Calculated properties

With scalar-relativistic CCSD(T), we obtain for the isolated neutral Cr–Pt diatomic system (lowest electronic state found, relative to the separate atoms) (remark: not checked against measurements) an interaction energy ΔE<sub>int</sub> at 0.35 Å of 6883.8 eV, an interaction energy ΔE<sub>int</sub> at 0.4 Å of 4678.8 eV, an interaction energy ΔE<sub>int</sub> at 0.45 Å of 3277.0 eV, an interaction energy ΔE<sub>int</sub> at 0.5 Å of 2361.9 eV, an interaction energy ΔE<sub>int</sub> at 0.6 Å of 1292.4 eV and an interaction energy ΔE<sub>int</sub> at 0.7 Å of 716.0 eV.
With scalar-relativistic CCSD(T), we obtain for the isolated neutral Mn–Kr diatomic system (lowest electronic state found, relative to the separate atoms) (remark: not checked against measurements) an interaction energy ΔE<sub>int</sub> at 1.4 Å of 24.69 eV, an interaction energy ΔE<sub>int</sub> at 1.6 Å of 12.18 eV, an interaction energy ΔE<sub>int</sub> at 1.8 Å of 6.149 eV, an interaction energy ΔE<sub>int</sub> at 2 Å of 3.294 eV, an interaction energy ΔE<sub>int</sub> at 2.2 Å of 1.892 eV and an interaction energy ΔE<sub>int</sub> at 2.4 Å of 1.155 eV.
With scalar-relativistic PBE0, we obtain for an isolated pair of neutral Sb and Ta atoms (lowest electronic state found, relative to the separate atoms) (remark: not checked against measurements; lacks spin-orbit coupling, which matters here) an interaction energy ΔE<sub>int</sub> at 1.1 Å of 186.3 eV, an interaction energy ΔE<sub>int</sub> at 1.2 Å of 122.7 eV, an interaction energy ΔE<sub>int</sub> at 1.3 Å of 81.16 eV, an interaction energy ΔE<sub>int</sub> at 1.4 Å of 53.50 eV, an interaction energy ΔE<sub>int</sub> at 1.5 Å of 35.28 eV and an interaction energy ΔE<sub>int</sub> at 1.6 Å of 23.07 eV.
Calculations on the isolated neutral Ar–Ti diatomic system (lowest electronic state found, relative to the separate atoms) with scalar-relativistic CCSD(T) (remark: not checked against measurements) yield an interaction energy ΔE<sub>int</sub> at 0.2 Å of 7685.8 eV, an interaction energy ΔE<sub>int</sub> at 0.25 Å of 4938.8 eV, an interaction energy ΔE<sub>int</sub> at 0.3 Å of 3255.8 eV, an interaction energy ΔE<sub>int</sub> at 0.35 Å of 2227.0 eV, an interaction energy ΔE<sub>int</sub> at 0.4 Å of 1582.4 eV and an interaction energy ΔE<sub>int</sub> at 0.45 Å of 1153.2 eV.
With scalar-relativistic ωB97M-V, we obtain for the isolated neutral Mn–Ni diatomic system (lowest electronic state found, relative to the separate atoms) (remark: not checked against measurements) an interaction energy ΔE<sub>int</sub> at 2 Å of -0.122 eV.
Calculations on an isolated system of two neutral manganese atoms (lowest electronic state found, relative to the separate atoms) with scalar-relativistic CCSD(T) (remark: not checked against measurements) yield an interaction energy ΔE<sub>int</sub> at 0.6 Å of 538.5 eV, an interaction energy ΔE<sub>int</sub> at 0.7 Å of 286.8 eV, an interaction energy ΔE<sub>int</sub> at 0.8 Å of 162.3 eV, an interaction energy ΔE<sub>int</sub> at 0.9 Å of 94.41 eV, an interaction energy ΔE<sub>int</sub> at 1 Å of 54.86 eV and an interaction energy ΔE<sub>int</sub> at 1.1 Å of 31.60 eV.
Calculations on the isolated neutral Br–Xe diatomic system (lowest electronic state found, relative to the separate atoms) with scalar-relativistic MP2 (remark: not checked against measurements) yield an interaction energy ΔE<sub>int</sub> at 2.4 Å of 1.416 eV, an interaction energy ΔE<sub>int</sub> at 2.6 Å of 0.584 eV, an interaction energy ΔE<sub>int</sub> at 2.8 Å of 0.214 eV and an interaction energy ΔE<sub>int</sub> at 3 Å of 0.055 eV.
Calculations on the isolated neutral H–Cr diatomic system (lowest electronic state found, relative to the separate atoms) with scalar-relativistic PBE0 (remark: not checked against measurements) yield an interaction energy ΔE<sub>int</sub> at 0.25 Å of 387.4 eV, an interaction energy ΔE<sub>int</sub> at 0.3 Å of 260.7 eV, an interaction energy ΔE<sub>int</sub> at 0.35 Å of 179.4 eV, an interaction energy ΔE<sub>int</sub> at 0.4 Å of 126.0 eV, an interaction energy ΔE<sub>int</sub> at 0.45 Å of 90.23 eV and an interaction energy ΔE<sub>int</sub> at 0.5 Å of 65.90 eV.
With scalar-relativistic LDA, we obtain for an isolated pair of neutral Ne and Xe atoms (lowest electronic state found, relative to the separate atoms) (remark: the same calculation in r2SCAN missed its lab check on noble gases' repulsion below 80 eV) an interaction energy ΔE<sub>int</sub> at 0.2 Å of 9608.0 eV, an interaction energy ΔE<sub>int</sub> at 0.25 Å of 5919.0 eV, an interaction energy ΔE<sub>int</sub> at 0.3 Å of 3926.7 eV, an interaction energy ΔE<sub>int</sub> at 0.35 Å of 2740.3 eV, an interaction energy ΔE<sub>int</sub> at 0.4 Å of 1953.4 eV and an interaction energy ΔE<sub>int</sub> at 0.45 Å of 1412.3 eV.
With scalar-relativistic LDA, we obtain for an isolated pair of neutral Tc and Rh atoms (lowest electronic state found, relative to the separate atoms) (remark: not checked against measurements) an interaction energy ΔE<sub>int</sub> at 1.3 Å of 34.78 eV, an interaction energy ΔE<sub>int</sub> at 1.4 Å of 17.78 eV, an interaction energy ΔE<sub>int</sub> at 1.5 Å of 7.555 eV, an interaction energy ΔE<sub>int</sub> at 1.6 Å of 1.568 eV, an interaction energy ΔE<sub>int</sub> at 1.8 Å of -3.513 eV and an interaction energy ΔE<sub>int</sub> at 2 Å of -5.068 eV.
Calculations on an isolated pair of neutral Ne and Fe atoms (lowest electronic state found, relative to the separate atoms) with scalar-relativistic r2SCAN (remark: not checked against measurements) yield an interaction energy ΔE<sub>int</sub> at 1.6 Å of 2.563 eV, an interaction energy ΔE<sub>int</sub> at 1.8 Å of 1.070 eV, an interaction energy ΔE<sub>int</sub> at 2 Å of 0.497 eV, an interaction energy ΔE<sub>int</sub> at 2.2 Å of 0.256 eV, an interaction energy ΔE<sub>int</sub> at 2.4 Å of 0.142 eV and an interaction energy ΔE<sub>int</sub> at 2.6 Å of 0.080 eV.
With scalar-relativistic CCSD(T), we obtain for the isolated neutral Mn–Y diatomic system (lowest electronic state found, relative to the separate atoms) (remark: not checked against measurements) an interaction energy ΔE<sub>int</sub> at 0.9 Å of 174.7 eV, an interaction energy ΔE<sub>int</sub> at 1 Å of 104.1 eV, an interaction energy ΔE<sub>int</sub> at 1.1 Å of 63.28 eV, an interaction energy ΔE<sub>int</sub> at 1.2 Å of 38.67 eV, an interaction energy ΔE<sub>int</sub> at 1.3 Å of 23.47 eV and an interaction energy ΔE<sub>int</sub> at 1.4 Å of 14.17 eV.